Computed values

LDA run on orthorhombic ordered W0.5Mo0.5Ru (Pmmm, #47) finished: lowest optical phonon at the zone centre (negative if imaginary) = 95.05 cm⁻¹
r2SCAN run on cubic FeV (Pm-3m, #221), -3% biaxial strain in (001), no Poisson relaxation (remark: doubtful) finished: lowest optical phonon at the zone centre (negative if imaginary) = 223.8 cm⁻¹
PBEsol run on tetragonal Ga4As2BiP (I-4, #82), (110) biaxial strain, ε = -0.8% finished: lowest optical phonon at the zone centre (negative if imaginary) = 57.11 cm⁻¹
PBEsol run on orthorhombic tridymite (silica) (C222_1, #20), (100) biaxial strain, ε = -2% finished: lowest optical phonon at the zone centre (negative if imaginary) = 46.85 cm⁻¹
r2SCAN run on Cd3Hg2Se5 (I-4m2) finished: lowest optical phonon at the zone centre (negative if imaginary) = 17.18 cm⁻¹
r2SCAN run on trigonal Mg3Cd3Se2Te4 (P3m1, #156) finished: lowest optical phonon at the zone centre (negative if imaginary) = 20.80 cm⁻¹, mean electronic relative permittivity = 5.851, long-wavelength refractive index (mean over directions) = 2.419
PBEsol run on monoclinic InAl3Ga2N6 (Cm, #8), (001) biaxial strain, ε = +1.5% finished: lowest optical phonon at the zone centre (negative if imaginary) = 138.5 cm⁻¹, mean electronic relative permittivity = 5.548, long-wavelength refractive index (mean over directions) = 2.355
PBEsol run on trigonal ordered Ba0.5Sr0.5PtGa (P-3m1, #164) finished: lowest optical phonon at the zone centre (negative if imaginary) = 50.80 cm⁻¹, resistivity from phonons at 300 K (in the basal plane) = 17.74 μΩ cm, resistivity from phonons at 300 K (along c) = 57.40 μΩ cm, electron-phonon coupling constant λ = 0.387, electrons' mean free path at 300 K = 7.847 nm
HSE06 run on PbSi6C (P3m1) finished: lowest optical phonon at the zone centre (negative if imaginary) = 36.44 cm⁻¹
PET-OMAD-S (machine-learned potential) run on tetragonal Mg2Ti2Pd (I4/mmm, #139) finished: lowest optical phonon at the zone centre (negative if imaginary) = 109.6 cm⁻¹
r2SCAN run on cubic SrAlO3 (Pm-3m, #221), +4.5% shear, axes [110] and [001] finished: lowest optical phonon at the zone centre (negative if imaginary) = 186.2 cm⁻¹
PBEsol run on rhombohedral cesium dichlorobromide (R-3m, #166) finished: lowest optical phonon at the zone centre (negative if imaginary) = 55.18 cm⁻¹, mean electronic relative permittivity = 3.443, long-wavelength refractive index (mean over directions) = 1.856, birefringence (extraordinary less ordinary index) = 0.569
PET-OMAD-S (machine-learned potential) run on tetragonal AgZn2AlSe4 (I-42m, #121) finished: lowest optical phonon at the zone centre (negative if imaginary) = 48.01 cm⁻¹, mean lattice thermal conductivity at 300 K = 3.764 W/(m K), lattice thermal conductivity across the c axis at 300 K = 3.860 W/(m K), lattice thermal conductivity along the c axis at 300 K = 3.570 W/(m K), mean lattice thermal conductivity at 300 K with a single isotope of each element = 3.819 W/(m K)
PET-MAD-S 1.6 (machine-learned potential) run on monoclinic Au2Ag8InSb (C2/m, #12) finished: lowest optical phonon at the zone centre (negative if imaginary) = 52.51 cm⁻¹
PET-OMat-S (machine-learned potential) run on trigonal InGa2N2As (P3m1, #156), 5 GPa finished: lowest optical phonon at the zone centre (negative if imaginary) = 53.47 cm⁻¹
PBEsol run on CsKHgSe2 (I-4m2) finished: lowest optical phonon at the zone centre (negative if imaginary) = 12.84 cm⁻¹